Calculated properties

[DFT-r2SCAN] Sc₂Cu₆Ge [C2/m]: mean distance from Cu to its 9 nearest neighbours = 2.575 Å